Calculated properties

r2SCAN predicts that cubic Sc4Os7As6 (#229) has a shear modulus of 114 GPa and a Young's modulus of 288 GPa. As measured, WCl6 (R-3) has a formation enthalpy of -602.5 kJ/mol, or -0.8921 eV/atom (298 K). r2SCAN predicts that alpha-tungsten(VI) chloride has a formation energy of -1.1 eV/atom. DD-r²SCANH with spin-orbit coupling predicts that stannite CuZn2GaSe4 (#121) has an excess of the least direct gap over the band gap by DD-r2SCANH of 0.00 eV. r²SCAN+rVV10 predicts that monoclinic RbScSe2 (#15) has a mass that the first step gives off as Se of 13.7 %. r2SCAN predicts that YbOsIrB2 (Fdd2) (no spin) has a bulk modulus of 196 GPa. r²SCAN+U, with Eu²⁺ and U = 5 eV gives tetragonal EuS2 (#140) a position of the lowest empty 4f level by r2SCAN+U of 9.1 eV and a position of the highest filled 4f level by r2SCAN+U of -1.2 eV. r2SCAN gives rhombohedral CuFe3O6 (#146) a magnetic moment of 0.3 μB/atom. r²SCAN+U predicts that rhombohedral KNa3AgF5 (#160) has a theoretical least direct gap of 3.93 eV.